GGA-PBE gives PbZnSeTe in R3m (using the CaZnSeTe cell parameters) an electronic DOS in a window of about ±0.2 eV centered on the Fermi energy of 0.090 states/eV per atom.
PBE+D3(BJ) gives Ag₂CuAl in P4/mmm (at 4 GPa) an electronic DOS in a window of about ±0.2 eV centered on the Fermi energy of 0.281 states/eV per atom and a mean magnitude of the group velocity on the Fermi surface of 11.06 10⁵ m/s.
r2SCAN+D3(BJ) predicts that BaIn4Si3 in P4/mmm has an electronic DOS in a window of about ±0.2 eV centered on the Fermi energy of 0.421 states/eV per atom.
PBEsol+SOC gives Ag in Fm-3m an electronic DOS in a window of about ±0.2 eV centered on the Fermi energy of 0.263 states/eV per atom and a mean magnitude of the group velocity on the Fermi surface of 14.17 10⁵ m/s.
GGA-PBE gives In3Ga in Cmmm an electronic DOS in a window of about ±0.2 eV centered on the Fermi energy of 0.436 states/eV per atom.
LDA gives IrPtSi₂ in P2₁/m (biaxial ε_∥ = -1%, (010) plane) an electronic DOS in a window of about ±0.2 eV centered on the Fermi energy of 0.136 states/eV per atom, a ΔE vs. the undeformed cell of 3.413 meV atom⁻¹ and a direction-averaged in-plane stress σ_ip (positive for tension) of -3.919 GPa.
TPSS predicts that ordered Hf₀.₇₅Ti₀.₂₅N in Pm3̄m has an electronic DOS in a window of about ±0.2 eV centered on the Fermi energy of 0.378 states/eV per atom.
GGA-PBEsol gives HfTi3Si3Ge in Pm (+3.6% biaxial strain in the (010) plane) an electronic DOS in a window of about ±0.2 eV centered on the Fermi energy of 0.375 states/eV per atom.
SCAN predicts that CsCl-type AuY has an electronic DOS in a window of about ±0.2 eV centered on the Fermi energy of 0.503 states/eV per atom and a mean magnitude of the group velocity on the Fermi surface of 7.309 10⁵ m/s.
GGA-PBE gives Co2CuIn in P3m1 an electronic DOS in a window of about ±0.2 eV centered on the Fermi energy of 0.848 states/eV per atom, a largest atomic spin magnetic moment of 1.808 μB, an unscreened plasma energy averaged over polarisation directions of 5.531 eV, a ħω_p,ab of 5.629 eV, a ħω_p,c of 5.329 eV and an orientation-averaged ρλ product of 10.64 10⁻¹⁶ Ω m².
SCAN gives Fe₄Co₃Ni in P4/mmm (ε_[110] = +1.5%, uniaxial) an electronic DOS in a window of about ±0.2 eV centered on the Fermi energy of 0.784 states/eV per atom, a spin polarisation near the Fermi level of -65.64 % and a largest atomic spin magnetic moment of 3.050 μB.
GGA-PBE predicts that HfFe2 in Fd-3m has an electronic DOS in a window of about ±0.2 eV centered on the Fermi energy of 0.754 states/eV per atom, a spin polarisation near the Fermi level of -1.84 % and a largest atomic spin magnetic moment of 1.798 μB.